DFT results

Formula & Space group & Functional & Bulk modulus [GPa] \\
\hline
CoCu$_{3}$In$_{6}$ & P3m1 & MACE-MPA-0 (machine-learned potential) & 74 \\
TaCoRu & Imma & PET-OMat-S (machine-learned potential) & 247 \\
Ir$_{2}$NiSi$_{2}$ & C2/m & PBEsol & 232 \\
Ca$_{2}$Ga$_{4}$Ge$_{4}$LaY & C2/m & MACE-MPA-0 (machine-learned potential) & 57 \\
CuIr & P4/nmm & PBEsol & 246 \\
Ag$_{5}$As$_{2}$NaS$_{8}$ & Pm & PET-OMAD-S (machine-learned potential) & 47 \\
Br$_{2}$I$_{2}$LaSc & Pm & r²SCAN+D3(BJ) & 19 \\
Ga$_{2}$MgS$_{2}$Te$_{2}$ & P1 & MACE-MPA-0 (machine-learned potential) & 33 \\
MgY2Sc & P4mm & PET-OMat-S (machine-learned potential) & 39 \\
Mo$_{2}$NbTa$_{2}$W$_{2}$ & Amm2 & PET-MAD-S 1.6 (machine-learned potential) & 173 \\
Cd$_{2}$O$_{4}$Sn & C2/m & PBEsol & 81 \\
AlIrO$_{4}$ & Cmmm & MACE-MPA-0 (machine-learned potential) & 173 \\